Relaxed structures from a DFT study of one impact of a neutral 35 eV Ar atom on fluorinated monoclinic HfO2(-111), with 18.3 F per nm²; incident along the normal, aimed at a point 0.1 Å from the highest atom, on a line that passes 0.08 Å from F 1.8 Å above the top and 0.69 Å from Hf at the top

They can include metastable forms, forms that only their symmetry keeps from distorting, and reference structures, such as a clean host or a free molecule. Many lattices were held, and may come from another functional. Learned potentials proposed many of the starting structures, and made any amorphous part.

A slab after an impact (47 F, 36 Hf and 48 O atoms, net moment 1 μB), relaxed in r2SCAN with the first 45 atoms held:
131
Lattice="11.8704 0 0 -4.9449 11.0328 0 0 0 24.8" pbc="T T F"
F 9.338 1.95 2.002
F 3.736 5.632 2
F -1.868 9.308 2
F 6.496 1.331 2.55
F 0.893 5.012 2.549
F 7.156 8.689 2.55
F 2.478 2.905 2.79
F 8.741 6.584 2.793
F 3.136 10.257 2.793
F -0.059 2.375 2.91
F 6.208 6.051 2.912
F 0.603 9.726 2.913
F 7.902 3.656 3.112
F 2.297 7.333 3.113
F -3.308 11.009 3.113
F 10.588 0.273 3.436
F 4.982 3.952 3.436
F -0.624 7.63 3.437
O 4.238 0.622 3.831
Hf 9.644 2.478 3.787
O -1.368 4.301 3.831
Hf 4.039 6.155 3.787
O 4.898 7.978 3.832
Hf -1.566 9.832 3.787
Hf 6.326 0.195 4.047
Hf 0.721 3.875 4.045
Hf 6.986 7.552 4.046
Hf 3.796 2.488 4.232
Hf -1.809 6.166 4.234
Hf 4.457 9.844 4.234
F 8.348 0.873 4.5
F 2.743 4.551 4.499
F -2.862 8.229 4.502
Hf 0.484 0.349 4.714
Hf 6.749 4.027 4.713
Hf 1.144 7.705 4.713
F 1.806 2.053 4.871
O 5.873 2.157 4.941
F 8.072 5.729 4.874
O 0.267 5.835 4.941
F 2.467 9.407 4.875
O 6.533 9.512 4.942
O -0.677 2.062 5.205
O 5.588 5.74 5.205
O -0.017 9.419 5.206
O -2.717 10.564 5.444
O 8.512 3.22 5.474
O 2.877 6.896 5.466
O 3.812 2.984 6.186
O -1.8 6.594 6.166
O 4.486 10.289 6.167
O 6.598 0.247 6.479
O 0.987 3.82 6.471
O 7.294 7.527 6.45
O 0.231 0.257 6.827
O 6.498 3.93 6.792
O 0.857 7.641 6.811
Hf 5.465 2.019 7.143
Hf -0.076 5.647 7.074
O 4.856 7.741 7.118
Hf 6.173 9.254 7.051
O 4.187 0.437 7.207
Hf -0.272 2.306 7.312
O -1.384 4.087 7.322
Hf 0.361 9.693 7.295
Hf 5.948 5.918 7.357
Hf 8.542 3.471 7.516
Hf 2.914 7.179 7.531
Hf -2.675 10.832 7.489
O 9.648 1.682 7.582
O -1.572 9.037 7.577
Hf 8.32 0.141 7.671
O 4.042 5.382 7.655
Hf -2.871 7.457 7.709
Hf 2.733 3.819 7.768
O 2.386 9.261 7.962
O 1.791 1.854 8.081
O 8.095 5.515 8.052
O 1.668 5.593 8.158
O -3.973 9.254 8.345
O 7.249 1.96 8.367
O -1.171 6.539 8.606
O 5.131 10.186 8.589
O 4.335 2.794 8.685
F 6.422 7.095 9.059
O -0.15 2.602 9.394
O 5.983 4.727 9.388
O 0.472 10.172 9.359
O 3.498 7.738 9.567
O -2.31 10.943 9.569
O 8.894 3.67 9.746
F 0.794 7.591 9.842
O 3.098 11.007 9.848
O -3.12 7.31 9.96
Hf 7.685 5.412 10.101
Hf 2.121 9.159 10.11
Hf 1.614 1.704 10.18
O 2.338 3.681 10.225
F 0.029 5.064 10.237
F -4.775 11.013 10.239
Hf -1.085 6.98 10.528
Hf 5.052 10.575 10.455
F 5.807 1.506 10.626
Hf 4.662 3.606 10.585
Hf -3.418 9.303 10.578
O 9.879 1.437 10.802
Hf 7.866 1.961 10.776
F 6.154 8.833 10.834
F 3.521 1.741 11.032
Hf -1.172 3.347 11.004
O -1.426 8.907 10.994
Hf -0.623 10.804 11.078
O 3.865 5.372 11.174
Hf 4.655 7.171 11.181
F 6.893 3.727 11.36
F -2.213 5.439 11.396
Hf 1.795 5.286 11.646
F 6.529 6.336 11.585
F 3.857 9.316 11.592
F 0.381 2.014 11.771
F 2.478 7.26 11.803
F 1.099 9.677 11.757
F -2.857 11 11.801
F 0.168 6.641 12.129
F 9.133 3.123 12.261
F -3.8 8.646 12.332
F 7.68 0.943 12.369
F 0.042 4.206 12.405
F 4.77 3.237 12.456
F 4.499 0.147 12.919
F 2.309 4.795 13.361
